Simulation summary

LAK with a full core hole on r2SCAN geometries predicts that an O atom (neighbours Ga at 1.81 Å (which has 4 O), Zn at 1.95 Å (5 O), In at 2.14 Å (5 O)) in a-InGaZnO₄ (cooling rate 270 K/ps) (defect-free, melt-quenched sample 6, broadened by 1 eV, energy scale aligned to the experimental peak of ZnO) (remark: not checked against measurements; a learned potential made the glass) has an O K-edge σ_abs at peak 1 of 2 of 0.77 Mb and a peak absorption cross section at the oxygen K edge (2nd peak out of 2) of 0.77 Mb.